According to r2SCAN meta-GGA, the (100) surface of BeSi4S9 (P42/mnm) has a VBM depth below vacuum of 6.4 eV.
At the r2SCAN meta-GGA level, the Os4 Sb12 Th1 (310) surface (Im-3) shows a VBM depth below vacuum of 4.4 eV.
According to r2SCAN meta-GGA, the Hf1 O9 Si3 Tl2 (10-10) surface (P6_3/m) has a VBM depth below vacuum of 6.5 eV.
At the r2SCAN meta-GGA level, the scheelite-type BaMoO4 (001) surface shows a VBM depth below vacuum of 7.1 eV.
According to r2SCAN meta-GGA, the (110) surface of TiSn5O12 (P-421m) has a VBM depth below vacuum of 7.8 eV.
At the r2SCAN meta-GGA level, the cubic YOF (110) surface (F-43m) shows a VBM depth below vacuum of 5.6 eV.
According to r2SCAN meta-GGA, the As2 I12 Mg3 (0001) surface (P622) has a VBM depth below vacuum of 6.7 eV.
According to r²SCAN+rVV10, the Be1 H4 Mg1 (100) surface (I4_1/amd) has a VBM depth below vacuum of 6.6 eV.
According to r2SCAN meta-GGA, the (010) surface of AlSn2Ge2TaO12 (Cmm2) has a VBM depth below vacuum of 7.5 eV.
At the r2SCAN meta-GGA level, the F4 Mo1 O1 (110) surface (P4/n) shows a VBM depth below vacuum of 10.5 eV.
According to r2SCAN meta-GGA, the (110) surface of MgNiO2 (P4/mmm) has a VBM depth below vacuum of 4.6 eV.
At the r²SCAN+U level, the (0001) surface of KCoPt2O6 (P-31m) (no spin) shows a VBM depth below vacuum of 3.1 eV.
According to r2SCAN meta-GGA, the Ba1 O6 Sr5 (131) surface (C2/m) has a VBM depth below vacuum of 3.6 eV.
At the r2SCAN meta-GGA level, the (101) surface of marcasite-type FeSe2 (Pnnm) (no spin) shows a VBM depth below vacuum of 5.0 eV.
At the r2SCAN meta-GGA level, the Ba2 F1 Ge1 O4 Rb1 (101) surface (I4/mcm) shows a VBM depth below vacuum of 4.9 eV.
According to r²SCAN+U, the Cs1 F6 Fe1 (010) surface (Cmmm) has a VBM depth below vacuum of 9.4 eV.